Computed values

the gas-phase ligand exchange Al(CH3)2Cl + BH3 → AlH(CH3)Cl + BH2CH3 by collision-limit rate theory on CCSD(T)//ωB97X-D3(BJ) (remark: not checked against measurements; no saddle was found, and the real rate may be far lower; the pair may be trapped as a complex) => log10 of an upper limit on the rate constant (cm³ molecule⁻¹ s⁻¹) at 100 °C in the high-pressure limit -9.2, log10 of an upper limit on the rate constant (cm³ molecule⁻¹ s⁻¹) at 200 °C in the high-pressure limit -9.2, log10 of an upper limit on the rate constant (cm³ molecule⁻¹ s⁻¹) at 300 °C in the high-pressure limit -9.1, log10 of an upper limit on the rate constant (cm³ molecule⁻¹ s⁻¹) at 400 °C in the high-pressure limit -9.1
exchange reaction MoI4(g) + AlCl3(g) → MoClI3(g) + AlCl2I(g) by collision-limit rate theory on PBE0-D3(BJ)//ωB97X-D3(BJ) (remark: not checked against measurements; no saddle was found, and the real rate may be far lower) => log10 of an upper limit on the rate constant (cm³ molecule⁻¹ s⁻¹) at 100 °C in the high-pressure limit -11.0, log10 of an upper limit on the rate constant (cm³ molecule⁻¹ s⁻¹) at 200 °C in the high-pressure limit -10.5, log10 of an upper limit on the rate constant (cm³ molecule⁻¹ s⁻¹) at 300 °C in the high-pressure limit -10.1, log10 of an upper limit on the rate constant (cm³ molecule⁻¹ s⁻¹) at 400 °C in the high-pressure limit -9.9
ligand redistribution ZnCl$_2$(g) + AlH$_3$(g) → ZnHCl(g) + AlH$_2$Cl(g) by collision theory for hard spheres 5 Å across (remark: not checked against measurements; no saddle was found, and the real rate may be far lower) => log10 of an upper limit on the rate constant (cm³ molecule⁻¹ s⁻¹) at 100 °C in the high-pressure limit -9.4, log10 of an upper limit on the rate constant (cm³ molecule⁻¹ s⁻¹) at 200 °C in the high-pressure limit -9.3, log10 of an upper limit on the rate constant (cm³ molecule⁻¹ s⁻¹) at 300 °C in the high-pressure limit -9.3, log10 of an upper limit on the rate constant (cm³ molecule⁻¹ s⁻¹) at 400 °C in the high-pressure limit -9.2
ligand redistribution MoOF$_4$(g) + Al(CH$_3$)$_2$Cl(g) → MoOClF$_3$(g) + Al(CH$_3$)$_2$F(g) by collision-limit rate theory on CCSD(T)//ωB97X-D3(BJ) (remark: not checked against measurements; no saddle was found, and the real rate may be far lower) => log10 of an upper limit on the rate constant (cm³ molecule⁻¹ s⁻¹) at 100 °C in the high-pressure limit -9.6, log10 of an upper limit on the rate constant (cm³ molecule⁻¹ s⁻¹) at 200 °C in the high-pressure limit -9.5, log10 of an upper limit on the rate constant (cm³ molecule⁻¹ s⁻¹) at 300 °C in the high-pressure limit -9.5, log10 of an upper limit on the rate constant (cm³ molecule⁻¹ s⁻¹) at 400 °C in the high-pressure limit -9.4
ligand redistribution IrCl(CO)$_3$(g) + AlH$_3$(g) → IrH(CO)$_3$(g) + AlH$_2$Cl(g) by collision theory for hard spheres 5 Å across (remark: not checked against measurements; no saddle was found, and the real rate may be far lower; one step's saddle wasn't found in DFT; the pair may be trapped as a complex) => log10 of an upper limit on the rate constant (cm³ molecule⁻¹ s⁻¹) at 100 °C in the high-pressure limit -9.4, log10 of an upper limit on the rate constant (cm³ molecule⁻¹ s⁻¹) at 200 °C in the high-pressure limit -9.3, log10 of an upper limit on the rate constant (cm³ molecule⁻¹ s⁻¹) at 300 °C in the high-pressure limit -9.3, log10 of an upper limit on the rate constant (cm³ molecule⁻¹ s⁻¹) at 400 °C in the high-pressure limit -9.2
ligand redistribution TiBr$_4$(g) + BH$_3$(g) → TiHBr$_3$(g) + BH$_2$Br(g) by collision-limit rate theory on r2SCAN-D4//ωB97X-D3(BJ) (remark: not checked against measurements; no saddle was found, and the real rate may be far lower) => log10 of an upper limit on the rate constant (cm³ molecule⁻¹ s⁻¹) at 100 °C in the high-pressure limit -21.0, log10 of an upper limit on the rate constant (cm³ molecule⁻¹ s⁻¹) at 200 °C in the high-pressure limit -18.1, log10 of an upper limit on the rate constant (cm³ molecule⁻¹ s⁻¹) at 300 °C in the high-pressure limit -16.2, log10 of an upper limit on the rate constant (cm³ molecule⁻¹ s⁻¹) at 400 °C in the high-pressure limit -14.8
the gas-phase ligand exchange Co(CH2CHCH2)(CO)3 + Al(CH3)2Cl → CoCl(CO)3 + Al(CH2CHCH2)(CH3)2 by collision-limit rate theory on r2SCAN-D4//ωB97X-D3(BJ) (remark: not checked against measurements; no saddle was found, and the real rate may be far lower; needs a change of spin, so may be far slower) => upper bound on log10(k$_∞$/cm³ molecule⁻¹ s⁻¹) on the triplet surface at 100 °C -28.1, upper bound on log10(k$_∞$/cm³ molecule⁻¹ s⁻¹) on the triplet surface at 200 °C -23.6, upper bound on log10(k$_∞$/cm³ molecule⁻¹ s⁻¹) on the triplet surface at 300 °C -20.7, upper bound on log10(k$_∞$/cm³ molecule⁻¹ s⁻¹) on the triplet surface at 400 °C -18.7
ligand redistribution TiCl$_4$(g) + AlH$_3$(g) → TiHCl$_3$(g) + AlH$_2$Cl(g) by collision-limit rate theory on PW6B95-D3(BJ)//ωB97X-D3(BJ) (remark: not checked against measurements; no saddle was found, and the real rate may be far lower) => log10 of an upper limit on the rate constant (cm³ molecule⁻¹ s⁻¹) at 100 °C in the high-pressure limit -9.6, log10 of an upper limit on the rate constant (cm³ molecule⁻¹ s⁻¹) at 200 °C in the high-pressure limit -9.5, log10 of an upper limit on the rate constant (cm³ molecule⁻¹ s⁻¹) at 300 °C in the high-pressure limit -9.4, log10 of an upper limit on the rate constant (cm³ molecule⁻¹ s⁻¹) at 400 °C in the high-pressure limit -9.3
gas-phase ligand exchange between Ni(CH2CHCH2)Cp and AlH(CH$_3$)$_2$ to form NiHCp and Al(CH$_2$CHCH$_2$)(CH$_3$)$_2$ by collision-limit rate theory on PW6B95-D3(BJ)//ωB97X-D3(BJ) (remark: not checked against measurements; no saddle was found, and the real rate may be far lower; needs a change of spin, so may be far slower) => upper bound on log10(k$_∞$/cm³ molecule⁻¹ s⁻¹) on the triplet surface at 100 °C -18.4, upper bound on log10(k$_∞$/cm³ molecule⁻¹ s⁻¹) on the triplet surface at 200 °C -16.0, upper bound on log10(k$_∞$/cm³ molecule⁻¹ s⁻¹) on the triplet surface at 300 °C -14.5, upper bound on log10(k$_∞$/cm³ molecule⁻¹ s⁻¹) on the triplet surface at 400 °C -13.4
protolytic ligand substitution of ScCl$_3$(g) with CH$_3$CH(CH$_3$)OH(g) that produces Sc(CH$_3$CH(CH$_3$)O)Cl$_2$(g) and releases HCl(g) by collision-limit rate theory on PW6B95-D3(BJ)//ωB97X-D3(BJ) (remark: the same calculation in ωB97M-V missed its lab check on rates; no saddle was found, and the real rate may be far lower; the pair may be trapped as a complex) => log10 of an upper limit on the rate constant (cm³ molecule⁻¹ s⁻¹) at 100 °C in the high-pressure limit -11.5, log10 of an upper limit on the rate constant (cm³ molecule⁻¹ s⁻¹) at 200 °C in the high-pressure limit -11.3, log10 of an upper limit on the rate constant (cm³ molecule⁻¹ s⁻¹) at 300 °C in the high-pressure limit -11.1, log10 of an upper limit on the rate constant (cm³ molecule⁻¹ s⁻¹) at 400 °C in the high-pressure limit -11.0
the gas-phase ligand exchange TaI5 + BH3 → TaHI4 + BH2I by collision-limit rate theory on PW6B95-D3(BJ)//ωB97X-D3(BJ) (remark: not checked against measurements; no saddle was found, and the real rate may be far lower; one step's saddle wasn't found in DFT) => log10 of an upper limit on the rate constant (cm³ molecule⁻¹ s⁻¹) at 100 °C in the high-pressure limit -12.3, log10 of an upper limit on the rate constant (cm³ molecule⁻¹ s⁻¹) at 200 °C in the high-pressure limit -11.3, log10 of an upper limit on the rate constant (cm³ molecule⁻¹ s⁻¹) at 300 °C in the high-pressure limit -10.7, log10 of an upper limit on the rate constant (cm³ molecule⁻¹ s⁻¹) at 400 °C in the high-pressure limit -10.2
gas-phase reaction CuI + N$_2$H$_4$ → Cu(NH$_2$NH) + HI by collision-limit rate theory on CCSD(T)//ωB97X-D3(BJ) (remark: the same calculation in ωB97M-V missed its lab check on rates; no saddle was found, and the real rate may be far lower; the pair may be trapped as a complex) => log10 of an upper limit on the rate constant (cm³ molecule⁻¹ s⁻¹) at 100 °C in the high-pressure limit -34.7, log10 of an upper limit on the rate constant (cm³ molecule⁻¹ s⁻¹) at 200 °C in the high-pressure limit -29.2, log10 of an upper limit on the rate constant (cm³ molecule⁻¹ s⁻¹) at 300 °C in the high-pressure limit -25.6, log10 of an upper limit on the rate constant (cm³ molecule⁻¹ s⁻¹) at 400 °C in the high-pressure limit -23.1
gas-phase reaction SnCl$_2$ + CH$_3$OH → Sn(CH$_3$O)Cl + HCl by collision-limit rate theory on PBE0-D3(BJ)//ωB97X-D3(BJ) (remark: the same calculation in ωB97M-V missed its lab check on rates; no saddle was found, and the real rate may be far lower) => log10 of an upper limit on the rate constant (cm³ molecule⁻¹ s⁻¹) at 100 °C in the high-pressure limit -17.8, log10 of an upper limit on the rate constant (cm³ molecule⁻¹ s⁻¹) at 200 °C in the high-pressure limit -16.2, log10 of an upper limit on the rate constant (cm³ molecule⁻¹ s⁻¹) at 300 °C in the high-pressure limit -15.1, log10 of an upper limit on the rate constant (cm³ molecule⁻¹ s⁻¹) at 400 °C in the high-pressure limit -14.3
the gas-phase reaction MoOF4 + Si(O)(OSiH3)2 → MoO(OSiF(OSiH3)2)F3, second reactant: a molecular model of a silanone, which is an Si=O; surface modeled: silica by collision theory for hard spheres 5 Å across (remark: not checked against measurements; no saddle was found, and the real rate may be far lower) => log10 of an upper limit on the rate constant (cm³ molecule⁻¹ s⁻¹) at 100 °C in the high-pressure limit -9.6, log10 of an upper limit on the rate constant (cm³ molecule⁻¹ s⁻¹) at 200 °C in the high-pressure limit -9.6, log10 of an upper limit on the rate constant (cm³ molecule⁻¹ s⁻¹) at 300 °C in the high-pressure limit -9.5, log10 of an upper limit on the rate constant (cm³ molecule⁻¹ s⁻¹) at 400 °C in the high-pressure limit -9.5
gas-phase protolysis CuCl + (CH3)3CNH2 → Cu((CH3)3CNH) + HCl by collision-limit rate theory on r2SCAN-D4//ωB97X-D3(BJ) (remark: the same calculation in ωB97M-V missed its lab check on rates; no saddle was found, and the real rate may be far lower; the pair may be trapped as a complex) => log10 of an upper limit on the rate constant (cm³ molecule⁻¹ s⁻¹) at 100 °C in the high-pressure limit -26.2, log10 of an upper limit on the rate constant (cm³ molecule⁻¹ s⁻¹) at 200 °C in the high-pressure limit -22.7, log10 of an upper limit on the rate constant (cm³ molecule⁻¹ s⁻¹) at 300 °C in the high-pressure limit -20.4, log10 of an upper limit on the rate constant (cm³ molecule⁻¹ s⁻¹) at 400 °C in the high-pressure limit -18.7
ligand redistribution TaI$_5$(g) + Al(CH$_3$)$_2$Cl(g) → TaClI$_4$(g) + Al(CH$_3$)$_2$I(g) by collision-limit rate theory on r2SCAN-D4//ωB97X-D3(BJ) (remark: not checked against measurements; no saddle was found, and the real rate may be far lower) => log10 of an upper limit on the rate constant (cm³ molecule⁻¹ s⁻¹) at 100 °C in the high-pressure limit -9.6, log10 of an upper limit on the rate constant (cm³ molecule⁻¹ s⁻¹) at 200 °C in the high-pressure limit -9.6, log10 of an upper limit on the rate constant (cm³ molecule⁻¹ s⁻¹) at 300 °C in the high-pressure limit -9.6, log10 of an upper limit on the rate constant (cm³ molecule⁻¹ s⁻¹) at 400 °C in the high-pressure limit -9.5